Simulation summary

(111) face of TiN with a complete NH adlayer in the bulk-continuation nitrogen sites, reaction N-H* + HfCl4 → N-HfCl3* + HCl, 0.93 nm² supercell
functional: r2SCAN+rVV10
Bader charge of the reacting N atom at the transition state: -1.63 e
Bader charge of the reacting H atom at the transition state: 0.40 e
Bader charge of the reacting Hf atom at the transition state: 2.49 e
Bader charge of the reacting Cl atom at the transition state: -0.53 e

hydroxylated α-cristobalite SiO$_2$(101) (single silanols, 4.9 OH/nm²), band of the Si-O stretch of OH bonded to Si (mixed with the motion of the slab's own bonds; the lower in wavenumber of 2 such; one mode per cell) at the reacting site after the step O-H* + SiMe2(NMe2)2 → O-SiMe2(NMe2)* + HNMe2, cell area 1.6 nm²
functional: rev-vdW-DF2
remark: such values missed their lab check in r2SCAN+rVV10; the product may have lower forms
harmonic wavenumber: 878 cm-1

intermediate in the aqueous cleavage of the Si-N bond of Si(OH)3-NH2 (a cluster model of silicon nitride) by H3PO4, 2 further explicit waters, etchant at 1 mol/L, associative path; at this point: adduct
functional: B3LYP-D4/C-PCM
Si-N distance (bond to the leaving group): 1.953 Å

amorphous oxide with a metal composition of In:Ga:Zn = 5:1:6, In atom (with a share of the trapped electrons; neighbours O at 2.07, 2.11, 2.16 and 2.29 Å; nearest metal Zn at 2.69 Å; 2.02 Å from the defect) at an O vacancy (charge 0; the missing O was bonded to 2 In and 2 Zn; nearest metals Zn at 1.7 Å, In at 1.8 Å, In at 2.0 Å, Zn at 2.4 Å and Zn at 3.1 Å)
functional: r2SCAN
remark: not checked against measurements; a learned potential made the glass; with the core hole its sign may differ
initial-state In 1s binding-energy shift (relative to its element's mean in the defect-free film): 0.60 eV
initial-state In 1s binding-energy shift (relative to the same atom without the defect): 0.28 eV

a-WO$_3$ with 4.1 OH/nm² (W native oxide model), MoCl5 adsorbed on a full inhibitor layer of (dimethylamino)trimethylsilane (bound by SiMe3(NMe2) + H* → SiC3H9* + C2H7N; 2.7 per nm²), less one molecule per cell,, 1.46 nm² supercell
functional: transition-state theory on optB88-vdW//r2SCAN+rVV10
remark: not checked against measurements; one patch of a glass that a learned potential made; with estimated vibrations
Arrhenius activation energy of molecular desorption (400 °C): 0.89 eV
log10 of the rate constant of molecular desorption in s⁻¹ (250 °C): 8.7
log10 of the rate constant of molecular desorption in s⁻¹ (400 °C): 10.6
log10 of the rate constant of molecular desorption in s⁻¹ (550 °C): 11.8

Hf$_{0.5}$Zr$_{0.5}$O$_2$ (polar orthorhombic, Pca2_1) with Y on 6.25% of cation sites and O-site vacancies of which 1.56% of O sites are compensating and 3.12% uncompensated, at zero stress, one Hf$_{15}$Zr$_{15}$Y$_2$O$_{61}$ SQS realization, spatially uniform switching, roles of polar and spacer layers exchanged
functional: LDA
remark: not checked against measurements; the saddle didn't fully converge; an electronic state is unsure
switching barrier: 34.5 meV per formula unit

OH-functionalized 4H-SiC(0001) with one group per top-layer Si atom, band of the O-H stretch of hydrogen-bonded OH bonded to Si (12 modes per cell), cell area 1.0 nm²
functional: r2SCAN+rVV10
remark: an idealized termination
harmonic wavenumber of the band's lowest mode: 3633 cm-1
harmonic wavenumber of the band's highest mode: 3662 cm-1

C at the Ru(0001)/bcc Ta(110) coincidence interface, lowest-energy interstitial configuration, solute areal density 1/(0.76 nm²), 6-to-5 surface-cell match at 19.5° rotation, Ta strained 0.2% and -1.8% to fit
functional: r2SCAN
remark: not checked against measurements; an idealized interface, with no sites tried inside the Ta
segregation energy from an interstitial site in bulk Ru (negative if bound): -1.82 eV